A Cr interstitial defect (Crᵢ) in GaAl₇N₈ in Cm (atomically ordered alloy) was studied in HSE (remark: a lower state may be missing; a further charge may be stable; this method missed its lab check), where its highest stable charge equals 3 e and its lowest stable charge equals 0.00 e.
Within r²SCAN, an O atom (bonded to 4 In and 1 Zn at 2.24 to 2.38 Å) in amorphous multicomponent oxide with In, Ga and Zn cations in a mole ratio of 3:1:1 (quenched, defect-free, sample ID 3) (remark: such values missed their lab check; a learned potential made the glass) is found to have a quadrupole coupling C_Q of ¹⁷O of -2.93 MHz and a field-gradient asymmetry η of 0.41.
Within HSE, a H interstitial defect (Hᵢ) in ferroelectric orthorhombic zirconia is found to have a distance from the H atom to its nearest neighbour, O (charge +1) of 0.97 Å and a distance from the H atom to its nearest neighbour, Zr (charge -1) of 1.97 Å.
Nb on Y's site in cubic Y2O3 in Ia-3 (on the 8a site with 6 O neighbours at a mean 2.28 Å) was studied in r²SCAN, where its distance from the Nb atom to its nearest neighbour, O (charge 0) equals 2.18 Å, its displacement of the Nb atom from the lattice site (charge 0) equals 0.01 Å, its distance from the Nb atom to its nearest neighbour, O (charge -1) equals 2.30 Å and its displacement of the Nb atom from the lattice site (charge -1) equals 0.10 Å.
Within rev-vdW-DF2, acetic acid adsorbed on Ru(0001), with a quarter layer of O in hcp hollows (2×2) (molecularly adsorbed at 0.99 per nm²) is found to have a shortest bond from adsorbate O to surface Ru of 2.13 Å.
An In atom (bonded to 5 O at 2.06 to 2.37 Å) in a-InGaZnO₄ (low density, 4.75 g/cc) (quenched, defect-free, sample ID 6) was studied in HSE06 on r2SCAN geometries (remark: such values missed their lab check, which had only other elements; a learned potential made the glass), where its quadrupole coupling C_Q of ¹¹⁵In equals -182 MHz.
A C atom (in a molecule with no bond to the surface; bonded to H, O and C) of intact adsorbed MeCHO on amorphous SiO₂ surface with OH at an areal density of 4.1 nm⁻² (coverage 0.69 × 10¹⁴ cm⁻²) was studied in PBEsol ΔSCF on r2SCAN+rVV10 geometries (remark: not checked against measurements; one small patch, and a learned potential made the glass; the surface is metastable, as it has a lower form; at best metastable, as a reacted form is lower; less sure, as electrons probably drifted into a level that the hole pulls down), where its core-level C 1s binding-energy shift (relative to C bonded to H, O and C in gaseous MeCHO) equals 0.26 eV.
Within harmonic transition-state theory on rev-vdW-DF2, the reaction Al(MeCp)I* → Al(MeCp)* + I* on Al/Sc-terminated Al3Sc(111) (remark: this method missed its lab check on barriers) is found to have a log10 of the backward rate constant in s⁻¹ (300 °C, per site at unit coverages) of 10.0.
A loss peak (mostly the O-H stretch of OH bonded to Hf) in the infrared difference spectrum (after less before, reacting groups only, field normal to the surface, 20 cm-1 line width) of the step O-H* + HfBr4 → O-HfBr3* + HBr on hydroxylated monoclinic HfO2(-111), with 2.3 terminal OH and 2.3 bridging OH per nm² (1.3 nm² cell) was studied in r2SCAN+rVV10 (remark: not checked against measurements; the product may have lower forms), where its infrared intensity lost (per cell, as that of one line of the same height) equals 13 km/mol.
The [011]-oriented step edge on the (100) face of aluminum (Al) in Fm-3m (non-reconstructed, one atomic layer in height) was studied in GGA-PBEsol (remark: the same calculation in r2SCAN+rVV10 missed its lab check; not converged with the slab's thickness or the k-mesh), where its step formation energy per length (extrapolated to an isolated step from terraces 4.3 to 15.6 Å wide) equals 43.6 meV/Å.
the (33-61) twin boundary in WC-type WC was studied in RPBE (remark: not checked against measurements), where its work of separation equals 3.51 J/m².
Within r2SCAN-D4//ωB97X-D3(BJ), the gas-phase dissociation FeCp2 → FeCp + Cp (remark: not checked against measurements; a ground state's spin is unsure) is found to have a bond dissociation energy at 0 K of 4.57 eV.
A Zn atom (bonded to 5 O; 3.81 Å from the defect) at interstitial H (charge -1; as a hydroxyl; nearest metals In at 2.3 Å, In at 2.5 Å, Zn at 2.5 Å, In at 2.6 Å and In at 2.8 Å) in amorphous multicomponent oxide with In, Ga and Zn cations in a mole ratio of 4:2:3 was studied in r²SCAN (remark: such values missed their lab check; a learned potential made the glass; metals trap two of the electrons, and in HSE06 such forms are almost never as stable as charge +1), where its quadrupole coupling C_Q of ⁶⁷Zn equals -15.7 MHz and its field-gradient asymmetry η equals 0.11.
Within r2SCAN+rVV10, the reaction HF(g) → HF(surface, split or whole) on initially bare Si0.5Ge0.5(100), with buckled dimers (p(2×2)), after adsorbing 3.3 HF per nm² (1.23 nm² cell) (remark: this method missed its lab check on metals; one random arrangement of the alloy) is found to have a mean reaction energy (from zero up to this coverage) of -2.74 eV and a mean reaction energy (from 1.6 per nm² up to this coverage) of -2.78 eV.
Within harmonic transition-state theory on RPBE//rev-vdW-DF2, the reaction SiCl3N(C(CH3)(NCH3))(CH3)* → SiCl2N(C(CH3)(NCH3))(CH3)* + Cl* on Ni/Si-terminated NiSi(111) is found to have a log10 of the backward rate constant in s⁻¹ (300 °C, per site at unit coverages) of -6.5 and a log10 of the reaction probability per collision from the gas (300 °C) of -20.0.
A Cl atom (in Cl3Hf; bonded to Hf) of the adsorbed product of the step HfCl4 → HfCl3* + Cl* on Mo(110) (clean surface) (coverage 0.89 × 10¹⁴ cm⁻²) was studied in RPBE ΔSCF on r2SCAN+rVV10 geometries (remark: its lab check passed, but had no case like this; the product may have lower forms; a charge-transfer final state, so the main line may lie higher), where its core-level Cl 2p3/2 binding energy (from the Fermi level, calibrated to one measured line) equals 198.87 eV.
dissociative electron attachment to gas-phase Al(SH) giving Al⁻ + SH was studied in r2SCAN-D4//ωB97X-D3(BJ) (remark: not checked against measurements), where its thermochemical threshold energy at 0 K equals 3.22 eV.
Within CCSD(T)//ωB97X-D3(BJ), the dissociative (e,2e) reaction of gas-phase TiF₃Cl leading to neutral TiF₃ and the Cl⁺ ion (remark: not checked against measurements; some of this molecule's thresholds have a large triples correction) is found to have a thermochemical threshold energy at 0 K of 16.97 eV.
Ni dissolved in titanium disilicide (TiSi₂) in Fddd (rich limits from the elemental reference phases or the onset of spontaneous vacancy formation, neglecting secondary compound phases) was studied in optB86b-vdW on r2SCAN geometries (remark: the same calculation in r2SCAN missed its lab check), where its equilibrium activation energy of diffusion by Si vacancies, from its most stable site (Ti-rich) equals 2.08 eV and its equilibrium activation energy of diffusion by Si vacancies, from its most stable site (Si-rich) equals 3.57 eV.
the surface reaction CH₃NC(CH₃)(O)NCH₃_ads → CH₃NC(CH₃)O_ads + CH₃N_ads over Ir(111) was studied in rev-vdW-DF2, where its N-C distance in the transition state (breaking bond) equals 1.95 Å, its magnitude of the transition state's imaginary frequency (rigid slab) equals 363 cm-1, its net Bader charge on the adsorbate in the transition state equals -0.65 e and its zero-point correction to the forward barrier equals -0.05 eV.
Within rev-vdW-DF2, a 5-layer stack of BN in Ab Bc Ca Ac Ca stacking (sites lettered from the bottom, anions in capitals) (remark: not checked against measurements) is found to have a valence band maximum relative to the vacuum above of -5.758 eV and a conduction band minimum relative to the vacuum above of -1.809 eV.
Within r²SCAN, an O atom (neighbours Ga at 1.86 Å (which has 4 O), Ga at 1.97 Å (5 O), In at 2.11 Å (6 O); 2.4 Å from the defect) at an O vacancy (charge 0; the missing O was bonded to 2 Ga and 1 Zn; nearest metals Zn at 1.5 Å, Ga at 1.6 Å, Ga at 2.3 Å, Ga at 2.5 Å and Ga at 3.4 Å) in amorphous multicomponent oxide with In, Ga and Zn cations in a mole ratio of 2:1:1 (remark: not checked against measurements; a learned potential made the glass; with the core hole its sign may differ) is found to have an initial-state O 1s binding-energy shift (relative to its element's mean in the defect-free film) of 0.08 eV and an initial-state O 1s binding-energy shift (relative to the same atom without the defect) of 0.35 eV.
the surface reaction CH₂NH₂_ads → CHNH₂_ads + H_ads on NiAl(110), Al/Ni termination was studied in r2SCAN+rVV10//rev-vdW-DF2 (remark: the same calculation in rev-vdW-DF2 missed its lab check), where its activation barrier from the adsorbed reactant equals 0.66 eV.
Mg-substituted polar orthorhombic ZrO₂ with Mg on 3.12% of cation sites and 1.56% of the O sites vacant to compensate it ((111)-oriented film, ε = -1% (biaxial), one Zr₃₁MgO₆₃ special quasirandom structure, monodomain, x1 along the long cell axis, x3 along P referenced to fluorite) was studied in LDA (remark: not checked against measurements), where its piezoelectric constant e33 equals -1.90 C/m², its piezoelectric constant e31 equals -0.89 C/m², its piezoelectric constant e32 equals -1.73 C/m², its piezoelectric constant e15 equals -0.14 C/m² and its piezoelectric constant e24 equals 0.77 C/m².
The reaction [C3H7O]* + HfCl4 → Cl* + [C3H7O]HfCl3 at a full inhibitor layer of isopropanol (bound by iPrOH → C3H7O* + ½ H2; 4.0 per nm²) on bare W(110) (1.48 nm² cell) was studied in rev-vdW-DF2//r2SCAN+rVV10 (remark: not checked against measurements; the separated products may be too high), where its reaction energy (from the separated reactants to the separated products) equals -0.31 eV.
the gas-phase dissociative electron attachment e⁻ + ZrCl2(OiPr) → ZrCl(OiPr)⁻ + Cl was studied in B2GP-PLYP-D3(BJ)//ωB97X-D3(BJ) (remark: not checked against measurements), where its thermochemical threshold energy at 0 K equals 4.38 eV.
YNiSi₃ in Cmmm (r²SCAN meta-GGA geometry, axes labelled b, c, a from longest to shortest) was studied in GGA-PBEsol, where its mean Fermi velocity equals 6.86 ×10⁵ m/s.
An In atom (bonded to 5 O; 2.14 Å from the defect) at an O vacancy (charge +2; the missing O was bonded to 3 In; nearest metals In at 1.9 Å, In at 2.1 Å, In at 2.6 Å, Zn at 2.9 Å and Zn at 3.3 Å) in amorphous In-Zn oxide (In:Zn = 1:1) was studied in r²SCAN (remark: such values missed their lab check, which had only other elements; a learned potential made the glass), where its quadrupole coupling C_Q of ¹¹⁵In equals -164 MHz and its field-gradient asymmetry η equals 0.88.
A B interstitial defect (Bᵢ) in wurtzite zinc oxide was studied in r²SCAN, where its Bader charge of the B atom (defect charge +3) equals 2.40 e.
Within LAK, N on O's site in a stack of monoclinic HfO₂(001) between TiN(111) electrodes (interface #1, 1.1 Å from the electrode's outermost atomic layer, first shell of 2 Hf and 1 Ti, 6.3×10¹³/cm²) (remark: one site in one model; the defect moves or rebonds away from this site; only its sign was checked against measurements) is found to have a shift of the electron barrier (positive if the effective work function rises) of -0.02 eV.
Within r2SCAN+rVV10, anatase TiO2 with 2 Si for Ti in 8 formula units (one quasi-random cell, stress-free, space group C2/m) (remark: not checked against measurements) is found to have a mean bond length of Ti of 1.936 Å, an effective coordination number of Ti of 5.9, a mean bond length of Si of 1.799 Å and an effective coordination number of Si of 6.
Within HISS, O-vacancy defect near the interface of an amorphous HfO₂ film on amorphous InGaZnO₄ (1.0 Å into the amorphous InGaZnO4 from interface 1, total charge +2, reaction: H in the O vacancy + H on a nearby anion → the vacancy + H2) (remark: one path at one site in one model; not checked against measurements) is found to have a forward barrier of 2.35 eV, a reverse barrier of 0.73 eV and a reaction energy (final less initial state) of 1.63 eV.